crystal, space group, system, functional, remark, result
Au3AgIn2, P3m1, -, HSE06 hybrid DFT, -, theoretical band gap 0.00 eV
ZnTiN2, P3m1, -, rVV10, -, hole mass (harmonic mean over directions) 0.420 m_e
C19H14F6N2, P-1, at 1.5 GPa, MGGAC, doubtful, hole mass (harmonic mean over directions) 4.090 m_e
Ca2RuPtO6, C2/m, -, r2SCAN+rVV10, -, net magnetic moment 0.20 μB/atom
Ni3In, P63/mmc, at 8 GPa, HSE12s, -, density of states within about 0.2 eV of the Fermi level 0.318 states/eV per atom; spin polarisation near the Fermi level -38.73 %; largest spin moment on one atom 0.812 μB
Sc3Sn, Pm-3m, -, HSE06 hybrid DFT, -, density of states within about 0.2 eV of the Fermi level 1.700 states/eV per atom; mean Fermi velocity 2.551 10⁵ m/s; elastic constant C11 70.28 GPa; elastic constant C12 71.06 GPa; elastic constant C44 40.97 GPa
WSnS2Se2, R3m, at 1.5 GPa, r2SCAN+D3(BJ), -, change in volume -3.624 %
Mn3Fe4Co, P2/m, -, MEAM (force field), -, bulk modulus 167 GPa
Ca2Ru2N3, C2/m, -, r2SCAN meta-GGA, -, density of states within about 0.2 eV of the Fermi level 0.635 states/eV per atom
Gd3ZrO, P-4m2, -, MACE-MPA-0 (machine-learned potential), -, shear modulus (Hill average) 44.82 GPa; Young's modulus (Hill average) 114.0 GPa; Poisson's ratio (Hill average) 0.271; longitudinal speed of sound in a polycrystal 4.159 km/s; transverse speed of sound in a polycrystal 2.330 km/s; elastic Debye temperature 270.4 K
Sn3SeTe2, P-3m1, -, r2SCAN meta-GGA, -, lattice constant a 4.427 Å; lattice constant c 10.80 Å; density 6.255 g/cm³; mean distance to the nearest neighbour 3.105 Å; shortest distance from Se to its first shell of neighbours 3.039 Å; longest distance from Se to its first shell of neighbours 3.039 Å
Ag4In, R-3m, -, BEEF-vdW, -, density of states within about 0.2 eV of the Fermi level 0.300 states/eV per atom
SrCaSn2O6, P4/mmm, -, G0W0+BSE, -, reflectance at 589 nm 10.84 %; refractive index at 589 nm 1.981
Co2PdNi6, C2/m, -, DFT (PBEsol), -, volume 10.9 Å³/atom
InPbIO6, P312, -, GW (G₀W₀@HSE06), -, theoretical band gap 4.21 eV
C4H4Cl2HgN2O, P21/c, at 1.5 GPa, HSE06+D3, -, theoretical smallest direct gap 4.294 eV
Be2CuScTe4, Aem2, -, HSE06 hybrid DFT, -, theoretical band gap 1.90 eV
Ni2Se3, P21/m, -, r2SCAN meta-GGA, -, density 6.710 g/cm³; mean distance to the nearest neighbour 2.391 Å; lattice constant a 6.141 Å; lattice constant b 3.575 Å; lattice constant c 8.205 Å; β of the conventional cell 103.3 °
BaCo2Ge, P63/mmc, at 3 GPa, DFT-LDA, doubtful, volume 18.6 Å³/atom
VMn3Pd12, P4/mmm, -, SevenNet-0 (machine-learned potential), -, formation energy -0.23 eV/atom
BaSr2ZnTe4, P2/m, -, DFT (PBEsol), -, hole mass (harmonic mean over directions) 0.260 m_e
LiNa2AgO2, I4/mmm, -, MACE-MPA-0 (machine-learned potential), -, bulk modulus 40 GPa
NbWAl10, P312, -, PET-OMat-S (machine-learned potential), -, lowest optical phonon at the zone centre (negative if imaginary) 134.1 cm⁻¹
HgMg3Se3Te, P3m1, -, DFT (PBEsol), without LO-TO splitting, highest zone-center phonon frequency 284 cm-1